Computed values

Task: estimate the r2SCAN+rVV10 result for VCo7 in P-6m2 (remark: doubtful).
Answer: formation energy per atom 0.00 eV atom⁻¹

Task: estimate the SCAN result for FeCo3N in Pm-3m.
Answer: magnetic moment per atom 1.59 μB/atom

Q: What does SG4 give for SnPb2Si13 in P-42m (-1.2% biaxial strain in the (001) plane)?
A: The calculated band gap is 0.00 eV.

Q: What does r²SCAN give for Au7Al3 in #12?
A: The mean first-shell distance at the Au site is 2.993 angstrom.

Task: estimate the DFT-LDA result for Cu2MnGeS2Te2 in C2.
Answer: magnetic moment per atom 0.61 μB/atom

Task: estimate the GGA-PBEsol result for Ga5P2As2Sb in #5.
Answer: mean atomic volume 22.6 Å³/atom

Task: estimate the HSE06+D3 result for AlAsSiS in #156.
Answer: unit-cell parameter a 3.628 angstrom, unit-cell parameter c 8.027 angstrom, ρ_calc 2.940 g/cm³, avg. NN distance rNN 2.338 angstrom, shortest Al–neighbor distance in the first coordination shell 2.313 angstrom and maximum first-shell Al–neighbour separation r_max 2.427 angstrom

Task: estimate the HSE result for GaAl2N2As in P3m1.
Answer: near-Fermi-level density of states (DOS, window half-width ≈ 0.4 eV) 0.085 states/eV per atom

Task: estimate the PET-MAD-S 1.6 (machine-learned potential) result for ZrRh4Ga3 in #166.
Answer: lowest optical phonon frequency at Γ (imaginary shown as negative) 89.14 cm^-1

Task: estimate the MEAM (force field) result for CsCl-type FeAl ([110] axis strained uniaxially by +2%).
Answer: strain-induced change in total energy 1.974 meV per atom and uniaxial stress σ (positive in tension) 2.587 GPa

Q: What does GFN1-xTB (tight binding) give for V3WCN2 in #44 (+2.4% isotropic strain within the (010) plane)?
A: The mean atomic volume is 9.3 Å³/atom.

Task: estimate the sX-LDA result for Ba3FeSn2O9 in P-3m1 (at 5 GPa).
Answer: magnetic moment per atom 0.27 μB/atom